Simulation summary

Task: estimate the r2SCAN with HSE06 band edges result for a F vacancy in tetragonal ordered Ba0.5Sr0.5AgTeF [P4mm, No. 99] (defect formation energy minimized over growth conditions).
Answer: formation energy with Fermi level in mid gap 1.62 eV